Simulation summary

PBEsol run on VAlB (Cmcm) finished: EPC constant λ = 0.286, electron MFP at room temperature = 7.695 nm
HSE12s run on Lu3RhNi2 (No. 123), on the lattice of Sc3RhNi2 finished: theoretical energy band gap = 0.00 eV
r2SCAN run on ordered Rb2Sr2As0.5P0.5Bi (No. 107) finished: electron band mass = 0.21 mₑ
AM05 run on Na3Ba2CaP2Sb (No. 38) finished: V/N = 28.2 Å3/atom